When MgLaAg2Zn2 (P-3m1) is calculated with rSCAN, the calculated band-gap energy is 0.00 eV.

When Ir4Cu3 (R3) (at 5 GPa) is calculated with DFT-HSE06, the calculated band-gap energy is 0.00 eV.

When CdZnS2 (Cm) is calculated with HSEsol, the calculated band-gap energy is 2.49 eV.

We ran rev-vdW-DF2 on Lu3Zr (Pm-3m) (on the lattice of Sc3Zr) and found that its calculated band-gap energy is 0.00 eV.